DFT results

[r²SCAN+D4] monoclinic C2HO2NS2 (space group P2_1/c, #14): volume = 14.8 Å³/atom